The O atom (of those within 4 Å) whose 1s level changes most at an O vacancy (charge +2) in amorphous Ga-Zn oxide (Ga:Zn = 1:2) was studied in LAK with a full core hole on r2SCAN geometries (remark: such values missed their lab check; a learned potential made the glass; most sites include a lasting rearrangement of the glass), where its E_centroid (O K-edge XAS, 528–548 eV, 1 eV broadening, calibrated to expt. ZnO peak, avg. of the 5 sites bonded to 2 Ga + 1 Zn) equals 538.65 eV, its E_centroid (O K-edge XAS, 528–548 eV, 1 eV broadening, calibrated to expt. ZnO peak, avg. of the 4 sites bonded to 2 Ga + 2 Zn) equals 538.62 eV, its E_centroid (O K-edge XAS, 528–548 eV, 1 eV broadening, calibrated to expt. ZnO peak, avg. of the 6 sites bonded to 1 Ga + 2 Zn) equals 538.47 eV, its E_centroid (O K-edge XAS, 528–548 eV, 1 eV broadening, calibrated to expt. ZnO peak, avg. of the 10 sites bonded to 1 Ga + 3 Zn) equals 538.45 eV, its average defect-induced shift in the oxygen K-edge absorption onset over 31 sites, each referenced to the same atom without the defect equals -0.14 eV and its edge-onset shift ΔE in the O K-edge absorption spectrum versus the same atom in the defect-free host, lowest of 31 sites equals -1.32 eV.

Within LAK with a full core hole on r2SCAN geometries, a hydroxyl's O at interstitial H (charge +1) in amorphous form of InGaZnO4 (remark: such values missed their lab check; a learned potential made the glass; some sites aren't minima in HSE06; some sites include a lasting rearrangement of the glass) is found to have a mean O K-edge centroid energy for O bonded to 2 In (4 sites, 528–548 eV window, 1 eV broadening, calibrated against the experimental ZnO peak) of 539.40 eV and an E_centroid (O K-edge XAS, 528–548 eV, 1 eV broadening, calibrated to expt. ZnO peak, avg. of the 7 sites bonded to 2 In + 1 Ga) of 539.35 eV.

A random O atom in amorphous multicomponent oxide with In, Ga and Zn cations in a mole ratio of 4:2:3 (defect-free) was studied in r2SCAN with half a core hole (remark: such values missed their lab check; a learned potential made the glass), where its E_centroid (O K-edge XAS, 528–548 eV, 1 eV broadening, calibrated to expt. ZnO peak, avg. of the 3 sites bonded to 2 In + 2 Zn) equals 538.75 eV, its E_centroid (O K-edge XAS, 528–548 eV, 1 eV broadening, calibrated to expt. ZnO peak, avg. of the 5 sites bonded to 3 In + 1 Zn) equals 538.54 eV, its E_centroid (O K-edge XAS, 528–548 eV, 1 eV broadening, calibrated to expt. ZnO peak, avg. of the 7 sites bonded to 1 In + 2 Ga) equals 539.00 eV and its O K-edge XAS centroid (528–548 eV, 1 eV broadening, calibrated to the measured ZnO peak, averaged over the 9 O sites bonded to 1 In, 1 Ga and 1 Zn) equals 538.78 eV.

The O atom (of those within 4 Å) whose 1s level changes most at an O vacancy (charge 0) in amorphous indium-gallium oxide (1:5 In:Ga) was studied in LAK with a full core hole on r2SCAN geometries (remark: such values missed their lab check; a learned potential made the glass; some sites include a lasting rearrangement of the glass), where its mean O K-edge centroid energy for O bonded to 3 Ga (15 sites, 528–548 eV window, 1 eV broadening, calibrated against the experimental ZnO peak) equals 538.85 eV, its E_centroid (O K-edge XAS, 528–548 eV, 1 eV broadening, calibrated to expt. ZnO peak, avg. of the 11 sites bonded to 1 In + 2 Ga) equals 538.65 eV, its average defect-induced shift in the oxygen K-edge absorption onset over 32 sites, each referenced to the same atom without the defect equals -0.39 eV, its edge-onset shift ΔE in the O K-edge absorption spectrum versus the same atom in the defect-free host, lowest of 32 sites equals -1.38 eV, its change in onset energy of an atom's O K-edge absorption on introducing the defect, highest of 32 sites equals 0.45 eV and its 1σ(ΔE_onset) for O K-edge absorption over 32 sites equals 0.45 eV.

A hydroxyl's O at interstitial H (charge +1) in amorphous In-Ga-Zn oxide (In:Ga:Zn = 4:1:1) was studied in r2SCAN with half a core hole (remark: such values missed their lab check; a learned potential made the glass; some sites aren't minima in HSE06; some sites include a lasting rearrangement of the glass), where its mean O K-edge centroid energy for O bonded to 2 In (4 sites, 528–548 eV window, 1 eV broadening, calibrated against the experimental ZnO peak) equals 539.88 eV, its E_centroid (O K-edge XAS, 528–548 eV, 1 eV broadening, calibrated to expt. ZnO peak, avg. of the 4 sites bonded to 2 In + 1 Ga) equals 540.13 eV, its E_centroid (O K-edge XAS, 528–548 eV, 1 eV broadening, calibrated to expt. ZnO peak, avg. of the 6 sites bonded to 2 In + 1 Zn) equals 539.91 eV, its mean O K-edge centroid energy for O bonded to 3 In (11 sites, 528–548 eV window, 1 eV broadening, calibrated against the experimental ZnO peak) equals 539.79 eV, its average defect-induced shift in the oxygen K-edge absorption onset over 30 sites, each referenced to the same atom without the defect equals 2.01 eV and its edge-onset shift ΔE in the O K-edge absorption spectrum versus the same atom in the defect-free host, lowest of 30 sites equals 1.04 eV.

Within LAK with a full core hole on r2SCAN geometries, the O atom (of those within 4 Å) whose 1s level changes most at an O vacancy (charge +2) in amorphous multicomponent oxide with In, Ga and Zn cations in a mole ratio of 1:3:2 (remark: such values missed their lab check; a learned potential made the glass; some sites include a lasting rearrangement of the glass) is found to have an O K-edge XAS centroid (528–548 eV, 1 eV broadening, calibrated to the measured ZnO peak, averaged over the 3 O sites bonded to 1 In, 1 Ga and 1 Zn) of 538.32 eV, an O K-edge XAS centroid (528–548 eV, 1 eV broadening, calibrated to the measured ZnO peak, averaged over the 3 O sites bonded to 1 In, 1 Ga and 2 Zn) of 538.40 eV, an average defect-induced shift in the oxygen K-edge absorption onset over 33 sites, each referenced to the same atom without the defect of -0.17 eV, an edge-onset shift ΔE in the O K-edge absorption spectrum versus the same atom in the defect-free host, lowest of 33 sites of -1.45 eV, a change in onset energy of an atom's O K-edge absorption on introducing the defect, highest of 33 sites of 0.75 eV and a 1σ(ΔE_onset) for O K-edge absorption over 33 sites of 0.55 eV.